Relaxed structures from a DFT study of the reaction SiH3CH3* → CH3* + SiH3* on Si-terminated MnP-type RhSi(011) (axes b < a < c) precovered with 4.4 PF3 per nm²

They can include metastable forms and reference structures, such as a clean host or a free molecule. Learned potentials proposed many of the starting structures, and made any amorphous part.

A slab (F21P7Rh48Si48), relaxed in rev-vdW-DF2 with the first 48 atoms held:
124
Lattice="13.2151 0 0 -5.5688 11.9845 0 0 0 25" pbc="T T F"
Si 12.645 1.027 6
Si 5.431 1.414 6
Si 7.949 4.023 6
Si 0.735 4.41 6
Si 3.253 7.019 6
Si 9.255 7.406 6
Si -1.443 10.016 6
Si 4.559 10.403 6
Rh 10.353 0.718 6.726
Rh 1.421 2.201 6.726
Rh 5.657 3.714 6.726
Rh 9.94 5.197 6.726
Rh 0.961 6.71 6.726
Rh 5.244 8.194 6.726
Rh -3.735 9.707 6.726
Rh 0.548 11.19 6.726
Rh 3.475 0.243 6.992
Rh 7.711 1.756 6.992
Rh -1.221 3.239 6.992
Rh 3.015 4.752 6.992
Rh 7.298 6.235 6.992
Rh -1.681 7.748 6.992
Rh 2.602 9.231 6.992
Rh 6.838 10.744 6.992
Si 3.701 2.543 7.718
Si 9.702 2.93 7.718
Si -0.995 5.539 7.718
Si 5.006 5.926 7.718
Si 7.524 8.535 7.718
Si 0.31 8.922 7.718
Si 2.828 11.531 7.718
Si -4.386 11.918 7.718
Si 0.161 2.173 8.795
Si 6.162 2.559 8.795
Si 8.68 5.169 8.795
Si 1.466 5.556 8.795
Si 3.984 8.165 8.795
Si -3.23 8.552 8.795
Si -0.712 11.161 8.795
Si 5.289 11.548 8.795
Rh 6.848 0.35 9.521
Rh 11.084 1.863 9.521
Rh 2.152 3.346 9.521
Rh 6.388 4.859 9.521
Rh -2.544 6.343 9.521
Rh 1.692 7.856 9.521
Rh 5.975 9.339 9.521
Rh -3.004 10.852 9.521
Rh 4.215 1.402 9.735
Rh 8.453 2.915 9.735
Rh -0.484 4.399 9.722
Rh 3.762 5.91 9.724
Rh 8.041 7.396 9.732
Rh -0.947 8.911 9.738
Rh 3.34 10.393 9.732
Rh 7.578 11.893 9.727
Si 9.152 0.682 10.504
Si 1.889 1.091 10.519
Si 4.476 3.674 10.5
Si 10.411 4.105 10.515
Si -0.274 6.7 10.464
Si 5.719 7.092 10.51
Si 8.29 9.668 10.53
Si 1.016 10.091 10.523
Si 5.594 0.449 11.63
Si 11.744 0.774 11.615
Si 0.906 3.44 11.605
Si 7.026 3.765 11.625
Si 9.43 6.456 11.644
Si 2.345 6.769 11.598
Si 4.716 9.444 11.609
Si -2.389 9.775 11.648
Rh 3.302 0.181 12.236
Rh 7.728 1.557 12.23
Rh -1.39 3.169 12.221
Rh 3.056 4.562 12.182
Rh 7.126 6.179 12.22
Rh 2.432 9.163 12.224
Rh 6.856 10.572 12.235
Rh -1.691 7.581 12.275
Rh 0.324 5.609 12.466
Rh 5.043 2.592 12.832
Rh 9.197 4.151 12.791
Rh 4.474 7.136 12.839
Rh 8.839 8.605 12.845
Rh -0.199 10.136 12.824
Rh 4.167 11.567 12.811
Rh 0.685 1.203 12.851
Si 9.959 1.928 12.944
Si 2.722 2.371 12.955
Si 5.263 4.939 12.986
Si -1.948 5.34 13.019
Si 0.572 7.892 12.98
Si 6.503 8.343 12.982
Si 1.834 11.329 13.011
Si -4.16 10.964 13.052
P 3.687 7.016 14.924
P 4.552 11.039 14.932
P 0.272 1.741 14.984
P 5.12 2.176 15.018
P 8.76 4.058 14.979
P 8.908 8.175 15.031
P -0.654 10.052 15.004
F 2.702 5.849 15.334
F 5.225 9.687 15.435
F 1.263 2.861 15.531
F -1.047 2.402 15.557
F 7.36 4.391 15.636
F 2.861 8.191 15.593
F -2.066 10.387 15.637
F 4.089 1.168 15.68
F 7.896 7.144 15.683
F 11.037 0.022 15.777
F 6.412 1.684 15.776
F 9.027 2.694 15.752
F -3.009 7.699 15.789
F -0.393 8.697 15.787
F 4.776 3.411 15.945
F 9.661 4.957 15.918
F 0.227 10.962 15.948
F 3.322 11.03 15.929
F 8.542 9.398 15.966
F 0.522 0.688 16.135
F 4.746 6.821 16.078
